Computed values

crystal, symmetry, system, theory, remark, result
ZB InP, -, "In-site B adjacent to an interstitial H atom, charge +1, C3v symmetry, local vibrational mode: the 9th highest of 10, mostly of atoms other than the defect's H and B, in a phonon gap", r2SCAN, -, "kinetic energy fraction of the mode localized on a P neighbor at 1.42 Å from the defect H 0.63; fraction of the mode's kinetic energy on a nearby In atom (largest contribution among 3 such atoms) 0.07; modal KE fraction (nearby In, 2nd highest value of 3) 0.07; squared amplitude of the normalized mass-weighted eigenvector on a nearby In atom (3rd largest value among 3 such atoms) 0.06; squared amplitude of the normalized mass-weighted eigenvector on a P atom 1.97 Å from the defect B, largest of 3 such values 0.02; squared amplitude of the normalized mass-weighted eigenvector on a P atom 1.97 Å from the defect B, 2nd largest of 3 such values 0.02"
4H-SiC, -, "Si-site Ti adjacent to an interstitial O atom, 4H polytype, charge +1, Cs symmetry, local vibrational mode: the 2nd highest of 2, mostly of atoms other than the defect's O", r2SCAN, may lie within the host's longitudinal optical band, kinetic energy fraction of the mode localized on a C neighbor at 1.37 Å from the defect O 0.68; fractional contribution of a nearby silicon atom to the kinetic energy of the mode (greater of 2 such contributions) 0.10; squared amplitude of the normalized mass-weighted eigenvector on a nearby Si atom (smaller value of 2 such atoms) 0.10
alpha-Ge, -, "B on a lattice site adjacent to an interstitial O atom, at the measured lattice, charge -1, C1 but nearly Cs symmetry, local vibrational mode: the 2nd highest of 5, shared by the defect's O and B", r2SCAN, -, kinetic energy distribution (KED) fraction for the O atom in the defect 0.43; kinetic energy distribution (KED) fraction for the B atom in the defect 0.41; kinetic energy fraction of the mode localized on a Ge neighbor at 1.78 Å from the defect O 0.15; vibration angle of the defect's O atom from a ⟨110⟩ direction 14 °
cubic CdTe, -, "Te-site As adjacent to Te-site P, charge +2, C1 symmetry, local vibrational mode: the 4th highest of 5 found about its light atoms, mostly of atoms other than the defect's P", r2SCAN, "the defect has a further local mode, which wasn't calculated", fractional contribution to the kinetic energy of the mode from one arsenic atom located 2.33 Å from the defect phosphorus 0.54; mode KE fraction on one nearby Cd 0.30; kinetic energy distribution (KED) fraction for the P atom in the defect 0.04; mode KE fraction on one nearby Te 0.03
2H-WS2, P6_3/mmc, "W vacancy adjacent to an interstitial H atom, 2H polytype, at the measured lattice, charge -2, Cs symmetry, local vibrational mode: the 2nd highest of 3, a bend or wag of H across its bond to S", r2SCAN, -, kinetic energy distribution (KED) fraction for the H atom in the defect 0.96; fractional contribution to the kinetic energy of the mode from one sulfur atom located 1.35 Å from the defect hydrogen 0.03; angle of the mode eigenvector to the crystallographic c axis at the defect's hydrogen atom 46 °
o-HfO2, Pca2_1, "Hf-site Ta adjacent to an interstitial H atom, charge -1, C1 symmetry, local vibrational mode: the highest of 3, mainly a stretch of Ta-H", r2SCAN, -, kinetic energy distribution (KED) fraction for the H atom in the defect 0.99
wurtzite GaN, -, "Ga-site Si adjacent to Ga-site Zn, charge 0, C1 symmetry, local vibrational mode: the 2nd highest of 8, mainly a stretch of N-Si", r2SCAN, may lie within the host's longitudinal optical band, fractional contribution to the kinetic energy of the mode from one nitrogen atom located 1.79 Å from the defect silicon 0.47; kinetic energy distribution (KED) fraction for the Si atom in the defect 0.21; fractional contribution to the kinetic energy of the mode from one nitrogen atom located 1.78 Å from the defect silicon 0.05; angle of the mode eigenvector to the crystallographic c axis at the defect's silicon atom 86 °
theta-Al2O3, -, "Al-site Hf adjacent to an interstitial H atom, charge -1, Cs symmetry, local vibrational mode: the 2nd highest of 3", r2SCAN, -, kinetic energy distribution (KED) fraction for the H atom in the defect 0.96